* Pd₄Rh₂Co₃ [Cm]: DFT-r2SCAN maximum on-site magnetic moment 2.27 μ_B, saturation magnetisation μ_0M_s 0.96 T, modulus of the electron spin polarization P(EF) 68 %, energy of the lowest non-ferromagnetic order relative to the ferromagnetic state 32 meV per magnetic atom
* TiFe₂Si [Cm]: DFT-r2SCAN maximum on-site magnetic moment 2.95 μ_B, saturation magnetisation μ_0M_s 0.73 T, modulus of the electron spin polarization P(EF) 21 %, energy of the lowest non-ferromagnetic order relative to the ferromagnetic state 12 meV per magnetic atom
* BiNi₄CoSb₄ [Cmcm]: DFT-r2SCAN maximum on-site magnetic moment 0.84 μ_B, saturation magnetisation μ_0M_s 0.00 T, modulus of the electron spin polarization P(EF) 0.00 %, energy of the lowest non-ferromagnetic order relative to the ferromagnetic state -10 meV per magnetic atom
* 2H-tantalum disulfide: r2SCAN+rVV10 (remark: the magnetic order is undecided) maximum on-site magnetic moment 0.30 μ_B, modulus of the electron spin polarization P(EF) 52 %
* SmNb4S8 [P63/mmc]: DFT-r2SCAN (remark: 4f moments left out; the magnetic order is undecided) maximum on-site magnetic moment 0.09 μ_B, saturation magnetisation μ_0M_s 0.02 T, modulus of the electron spin polarization P(EF) 22 %, energy of the lowest non-ferromagnetic order relative to the ferromagnetic state 2 meV per magnetic atom
* GaTi₄Ge [Pmma]: DFT-r2SCAN (remark: the magnetic order is undecided) maximum on-site magnetic moment 0.19 μ_B, saturation magnetisation μ_0M_s 0.06 T, modulus of the electron spin polarization P(EF) 13 %, energy of the lowest non-ferromagnetic order relative to the ferromagnetic state 2 meV per magnetic atom
* Cu₄Ni₁₅Fe [P4/n]: DFT-r2SCAN (remark: the magnetic order is undecided) maximum on-site magnetic moment 3.11 μ_B, saturation magnetisation μ_0M_s 0.74 T, modulus of the electron spin polarization P(EF) 70 %, energy of the lowest non-ferromagnetic order relative to the ferromagnetic state 4 meV per magnetic atom
* perovskite samarium manganite: r2SCAN+U (remark: 4f moments left out) maximum on-site magnetic moment 3.35 μ_B, saturation magnetisation μ_0M_s 0.79 T, energy of the lowest non-ferromagnetic order relative to the ferromagnetic state 5 meV per magnetic atom